Task: estimate the PBEsol on rescaled r²SCAN geometries (VASP) result for substitutional Pd on the Ru site at the (111) intrinsic stacking fault in Ru (Fm-3m, #225) (remark: not checked against measurements).
Answer: segregation energy at the site closest to the fault plane (negative = bound) 0.419 eV and minimum segregation energy among sites near the fault, negative if attractive -0.048 eV

Q: What does r2SCAN give for the Na interstitial at a 1SSF(4,2) on (0001) in SiC (P6<sub>3</sub>mc, #186) (6H, Zhdanov sequence towards the Si face, q = +1) (remark: not checked against measurements)?
A: The ΔE<sub>seg</sub> (most stable site in or adjacent to the polar fault vs. the side where the guest is lower in energy, < 0 if bound) is 0.044 eV.